Computed values

Q: What does HISS give for WTiSi3C5 (space group P3m1, No. 156) (-2.4% strain along the [11-20] axis, no transverse cell relaxation)?
A: The calculated band gap Eg is 0.00 eV.

Task: estimate the HSE06 result for HfNb5Pd2 (space group Immm) (+2% biaxial strain in the (100) plane, other dimensions held).
Answer: calculated band gap Eg 0.00 eV